crystal	space group	case	theory	remark	result
CaMnRhP2	I-4m2	-	DFT-PBEsol	-	density of states within about 0.2 eV of the Fermi level 0.430 states/eV per atom; shear modulus (Hill average) 88.53 GPa; Young's modulus (Hill average) 212.7 GPa; elastic constant C11 283.6 GPa; elastic constant C12 95.50 GPa; elastic constant C13 60.73 GPa
Ga5N4As	R3m	neutral missing N atom (v_N) (site 4 of 4), 30 atoms per supercell	DFT-HSE06	-	density of states within about 0.4 eV of the Fermi level 0.145 states/eV per atom
In2PAs	P4/mmm	Sb substitutional on As (Sb_As), 1 out of 8	DFT-PBEsol	-	substitution energy 0.44 eV
MnAu2Ag	I-4m2	(100) surface plane, t_film = 4.0 Å	DFT-r2SCAN	-	work function 4.52 eV
bismuth orthosilicate	I-43d	-	r²SCAN+D3(BJ)-ATM	-	formation energy -2.21 eV per atom
NbSn2S6	R-3	-	HSE06+D3(BJ)	-	density of states within about 0.2 eV of the Fermi level 0.212 states/eV per atom
TaPd6Cu5	Cmmm	-	vdW-DF3-opt1	doubtful: it includes the strain energy of another functional's geometry	formation energy -0.25 eV per atom
MnFe2Al	I4/mmm	Ge substituting for Al, 1 in 8	DFT-PBEsol	doubtful	net spin moment of the cell 0.474 μB; largest spin moment on one atom 2.267 μB
Ca2MnBr6	C2/m	sheet, 1 layer	HSE12s	-	hole mass (harmonic mean over directions) 1.048 m_e; largest spin moment on one atom 4.717 μB
Ti2MnPt2PdAl2	P-4m2	neutral missing Al atom (v_Al), 32 atoms per supercell	BEEF-vdW	-	density of states within about 0.4 eV of the Fermi level 0.561 states/eV per atom
MnFe2Pt8	C2/m	-	DFT-HSE06	-	theoretical band gap 0.00 eV
Ti9ZnIn2	P4/mmm	neutral Zn on the In site (Zn_In), 24 atoms per supercell	DFT-PBEsol	-	density of states within about 0.4 eV of the Fermi level 1.240 states/eV per atom